* NiCoSi2 (space group P2_1), +2% uniaxial strain parallel to [001]: PBE lattice constant a 4.429 Å, lattice parameter b 4.438 Å, unit cell dimension c 4.558 Å, mass per unit volume 6.442 g/cm^3, nearest-neighbor distance averaged over all atoms 2.342 Å, shortest Si–neighbor distance in the first coordination shell 2.327 Å
* HgPbSTe (space group R3m), on the lattice of CdPbSTe: LDA (remark: without LO-TO splitting) highest-frequency Γ mode without LO–TO splitting 187 cm⁻¹
* AlTi2O4 (space group Fd-3m), under 12 GPa: PBEsol mean atomic volume 9.6 Å³/atom
* ordered Cd0.5Zn0.5S (space group R3m): PBE0@PBE theoretical direct band gap 3.091 eV
* Sn2AuCoZr2 (space group R3m): PW91 (remark: doubtful: it includes the strain energy of another functional's geometry) formation energy per atom -0.60 eV per atom
* β-SbO2 (space group C2/c), +1.6% uniaxial strain parallel to [001]: PBEsol+D3(BJ) (remark: doubtful) harmonic mean of the directional hole effective masses 2.478 m0
* Ti2CuRu (space group P4/mmm), at the lattice parameters of RuCuAl2: TPSS theoretical energy band gap 0.00 eV
* wurtzite MgTe (space group P63mc), +2% uniaxial strain along [1-100]: PET-OMAD-S (machine-learned potential) E_strain 1.333 meV atom⁻¹, uniaxial stress (+ tensile, − compressive) 0.655 GPa
* NaCl-type InAs, +1.6% (111) biaxial strain, out-of-plane dimension fixed: SCAN D(E) averaged from about 0.2 eV below to about 0.2 eV above EF 0.554 states/eV per atom, average electron speed at the Fermi level 8.359 10⁵ m/s, E_strain 5.168 meV atom⁻¹, mean biaxial stress (tension positive) 2.406 GPa
* WC-type NbN, under biaxial strain of +0.75% in the (0001) plane: PBEsol relative change in the (0001) interplanar spacing -0.266 %
* HfSi3C2Ge2 (space group P3m1): r2SCAN+rVV10 D(E) averaged from about 0.2 eV below to about 0.2 eV above EF 0.317 states/eV per atom
* PtMg2Li (space group Fm-3m), under biaxial strain of -1% in the (001) plane: PBEsol mean atomic volume 16.0 Å³/atom